antiperovskite Cr3PtN, tin replacing platinum (Sn_Pt), x_Sn = 25%
functional: GGA-PBEsol
remark: not the ground state; doubtful
lattice constant a: 3.811 Å
mean distance from the doped site to its 12 nearest neighbours: 2.786 Å
change in volume per atom: 1.809 %

In3Al2NP4(010) surface [Cm], 3.9 Å thick film
functional: GGA-PBEsol
surface energy: 0.7 J/m2

WTiO4 [P21212], (100) surface, 4.6 Å film
functional: HISS
calculated smallest direct gap: 2.081 eV

MgTaPt2, film with its surfaces parallel to the (110) planes, thickness t ≈ 12 Å
functional: HISS
calculated band gap: 0.0 eV

FeAl2B2 [P4/mbm], neutral aluminum on the iron site (Al_Fe), 40-atom cell, μi = μi(pure element)
functional: r²SCAN
remark: doubtful: it includes the strain energy of another functional's geometry
formation energy: 1.4 eV

PdIn [Pm-3m], iron replacing palladium (Fe_Pd), substituted fraction x = 1/16
functional: DFT-LDA
remark: doubtful: it includes the strain energy of another functional's geometry
substitution energy: 1.8 eV

La2WMoC3 [Cm], boron replacing carbon (B_C) (next to 1 Mo and 1 W), x_B = 6.67%
functional: r²SCAN
density of states within about 0.4 eV of the Fermi level: 0.474 states/eV per atom

SnTe2 [C2/m], selenium replacing tellurium (Se_Te), substituted fraction x = 1/16
functional: rVV10
remark: doubtful
substitution energy: -0.2 eV

Fe5Co2Ni5 [C2/m]
functional: PET-OMat-S (machine-learned potential)
formation energy: 0.0 eV/atom

gamma′-TiCo3
functional: GGA-PBEsol
remark: doubtful: the cell isn't fully relaxed
net magnetic moment: 0.2 μB/atom

Ag3AsO4 [P-43n], titanium replacing arsenic (Ti_As), substituted fraction x = 1/4
functional: GGA-PBEsol
density of states within about 0.4 eV of the Fermi level: 0.396 states/eV per atom

Al3PAs2(100) surface [I-4m2], 7.9 Å thick film
functional: r²SCAN
electron affinity: 4.3 eV